First-principles data

Ru₄Ni₂Al₅Ga (#139) by PBEsol → density of states within about 0.4 eV of the Fermi level 0.585 states/eV per atom, shear modulus (Hill average) 106.8 GPa, Young's modulus (Hill average) 272.2 GPa, energy of mixing from Ru2NiAl3 and Ru2NiGa3 in the P4/mmm structure 1.653 meV/atom, Poisson's ratio (Hill average) 0.275, longitudinal speed of sound in a polycrystal 6.612 km/s
Sc₆Pd₃LiAg₂ (#71) by HSE06 → density of states within about 0.4 eV of the Fermi level 0.549 states/eV per atom, energy of mixing from Sc2PdAg and Sc2PdLi in the Fm-3m structure -1.690 meV/atom